Calculated properties

DFT-r2SCAN predicts that Sr3Ca2Mg4 [P-3m1] has a density of electronic states at εF of 0.91 per eV per atom.

r²SCAN+U predicts that Ba₄FeTa₁₀O₃₀ [Imm2] has a magnetization of 0.077 T.